Simulation summary

| crystal | symmetry | system | functional | remark | solute-vacancy binding energy (positive if they attract) [eV] |
|---|---|---|---|---|---|
| niobium disilicide | P6222 | Zn diffusion via vacancies, substitutional on the Si site, paired with V_Si | PBEsol on r²SCAN geometries | not checked against measurements | -0.01 |
| HfB2 | P6/mmm | Bi migration by the vacancy mechanism, on Hf's site, paired with a vacancy of Hf | optB86b-vdW on r²SCAN geometries | not checked against measurements; may not be converged with the cell's size | 0.47 |